We ran HSE12s+SOC on tetragonal Ni5CdP (P4/mmm, no. 123) and found that its density of states within about 0.2 eV of the Fermi level is 0.352 states/eV per atom.